First-principles data

| Formula | Case | Method | Remark | Change in energy once the other metal atoms can change sites [eV] |
|---|---|---|---|---|
| surface-fluorinated β-Ga2O3(010), 11.6 F nm⁻² | vacancy left by removing a top Ga atom (originally bonded to 3 F and 2 O) and 3 F, cell area 1.37 nm² | ωB97M-V//r²SCAN+rVV10 | not checked against measurements; the surface is metastable, as it has a lower form | -1.12 |